Simulation summary

At the PBEsol on HSE06 geometries level, vanadium at an interstitial site in diamond cubic Si (charge 0, spin 5/2, about Td symmetry, nucleus: Si with 4 Si at 2.35 to 2.40 Å and 1 V at 2.72 Å, 2.72 Å from the atom with the most spin, mean of 6 alike) (remark: the ground state is unsure; rough, as it's sensitive to the k-mesh; the isotropic part lacks core polarization) shows an isotropic ²⁹Si hyperfine coupling a of 1.37 MHz and an axial ²⁹Si hyperfine coupling b (A∥ = a + 2b) of -1.68 MHz.